Computed values

* U2RuC2(001) surface [I4/mmm], 12.3 Å slab: PBEsol nearest-neighbor distance averaged over all atoms 2.221 Å, z_max − z_min of the slab's atomic positions 10.47 Å, separation of the closest pair of atoms 2.134 Å
* RbLi2BiCl6(11-20) surface [R-3], 13.1 Å slab: PBEsol (remark: doubtful: the cells may differ in a second way, such as a distortion that only some of them made, so their differences needn't come from the stated change) surface energy 0.2 J/m²